a-InGaZnO4 (low density, 5.53 g/cc), O atom (bonded to 1 In and 2 Ga; 3.13 Å from the defect) at an O vacancy (charge 0; the missing O was bonded to 4 In; nearest metals In at 2.0 Å, In at 2.1 Å, In at 2.5 Å, In at 2.5 Å and Ga at 3.5 Å) / HSE06 on r2SCAN geometries (remark: such values missed their lab check; a learned potential made the glass) / C_Q(¹⁷O): 6.28 MHz